{"formula": "kesterite-type CZTS", "case": "tin-site germanium (Ge(Sn)), 1 in 4", "xc": "DFT-PBE", "substitution energy [eV]": 0.10}
{"formula": "Sc2TeSe", "sg": "P3m1", "case": "tellurium-site iodine (I(Te)) (site 2 of 3), 1 in 9", "xc": "DFT (LDA)", "remark": "doubtful: it includes the strain energy of another functional's geometry", "substitution energy [eV]": 0.49}
{"formula": "Cu2In2S3Se", "sg": "C2", "case": "Br substituting for S (site 1 of 2), 1 in 12", "xc": "DFT-r2SCAN", "remark": "doubtful: it includes the strain energy of another functional's geometry", "substitution energy [eV]": 1.24}
{"formula": "Na4SeSO8", "sg": "F222", "case": "oxygen-site nitrogen (N(O)) (4-fold site), 1 in 16", "xc": "DFT-PBEsol", "substitution energy [eV]": 4.87}
{"formula": "NiZnAl4", "sg": "I422", "case": "zinc-site gallium (Ga(Zn)), 1 in 4", "xc": "PET-MAD-S 1.6 (machine-learned potential)", "substitution energy [eV]": 0.18}
{"formula": "YSc5N6", "sg": "P2/m", "case": "scandium-site aluminum (Al(Sc)) (site 1 of 3), 1 in 10", "xc": "DFT-PBEsol", "substitution energy [eV]": 2.27}
{"formula": "Cd3HgZn2S6", "sg": "Cm", "case": "cadmium-site magnesium (Mg(Cd)) (site 2 of 3), 1 in 9", "xc": "WC", "remark": "doubtful: it includes the strain energy of another functional's geometry", "substitution energy [eV]": -1.70}
{"formula": "Li15Si4", "sg": "I-43d", "case": "silicon-site germanium (Ge(Si)), 1 in 8", "xc": "DFT-PBEsol", "substitution energy [eV]": -0.43}
{"formula": "c-boron nitride", "case": "nitrogen-site carbon (C(N)), 1 in 27", "xc": "PBE+D3(BJ)", "remark": "doubtful: it includes the strain energy of another functional's geometry", "substitution energy [eV]": 4.51}
{"formula": "In2Te2S", "sg": "Cm", "case": "indium-site tin (Sn(In)) (next to 1 S and 3 Te), 1 in 12", "xc": "DFT-PBE", "substitution energy [eV]": 0.87}
{"formula": "Co3NiSi4", "sg": "R3", "case": "nickel-site platinum (Pt(Ni)), 1 in 4", "xc": "DFT-r2SCAN", "substitution energy [eV]": 0.64}
{"formula": "MoWSSe3", "sg": "P3m1", "case": "selenium-site bromine (Br(Se)) (site 3 of 3), 1 in 12", "xc": "MACE-MPA-0+D3(BJ) (machine-learned potential)", "substitution energy [eV]": 0.46}
{"formula": "niobium monohydride", "sg": "I4/mmm", "case": "niobium-site tantalum (Ta(Nb)), 1 in 16", "xc": "optB88-vdW", "remark": "doubtful: it includes the strain energy of another functional's geometry", "substitution energy [eV]": -0.02}
{"formula": "antifluorite diberyllium boride", "case": "beryllium-site aluminum (Al(Be)), 1 in 32", "xc": "PET-OMat-S (machine-learned potential)", "substitution energy [eV]": -0.01}
{"formula": "fcc indium", "case": "substitutional cadmium atom (Cd(In)), 1 in 27", "xc": "DFT (LDA)", "substitution energy [eV]": 0.18}
{"formula": "NbWS3Se", "sg": "P3m1", "case": "As substituting for S (site 2 of 3), 1 in 12", "xc": "PBE+D3(BJ)", "substitution energy [eV]": 2.06}
{"formula": "Sn3GeO8", "sg": "P2", "case": "tin-site antimony (Sb(Sn)) (site 2 of 3), 1 in 6", "xc": "DFT-PBEsol", "remark": "doubtful", "substitution energy [eV]": 1.36}
{"formula": "NbCrP", "sg": "Pnma", "case": "chromium-site nickel (Ni(Cr)), 1 in 8", "xc": "DFT-PBE", "substitution energy [eV]": -0.44}
{"formula": "Cu4SbAs", "sg": "P4mm", "case": "Ge substituting for As, 1 in 4", "xc": "PET-OMat-S (machine-learned potential)", "substitution energy [eV]": 0.07}
{"formula": "WMoSe2Te2", "sg": "P-6m2", "case": "Ta substituting for W, 1 in 4", "xc": "PET-OMAD-S (machine-learned potential)", "remark": "doubtful: it includes the strain energy of another functional's geometry", "substitution energy [eV]": -1.25}
{"formula": "Sn2SSe3", "sg": "P3m1", "case": "Sb substituting for Sn (next to 6 Se), 1 in 8", "xc": "SevenNet-l3i5+D3(BJ) (machine-learned potential)", "substitution energy [eV]": 0.61}
{"formula": "TaSbO5", "sg": "Pm", "case": "antimony-site tungsten (W(Sb)), 1 in 4", "xc": "DFT-r2SCAN", "remark": "doubtful: it includes the strain energy of another functional's geometry", "substitution energy [eV]": -2.57}
{"formula": "NaAgSc2Te2Se2", "sg": "P4/mmm", "case": "silver-site nickel (Ni(Ag)), 1 in 4", "xc": "DFT-r2SCAN", "remark": "doubtful: it includes the strain energy of another functional's geometry", "substitution energy [eV]": -0.08}
{"formula": "zinc-blende GaP", "sg": "F-43m", "case": "Sb substituting for P, 1 in 27", "xc": "vdW-DF-C09", "remark": "doubtful: it includes the strain energy of another functional's geometry", "substitution energy [eV]": 1.04}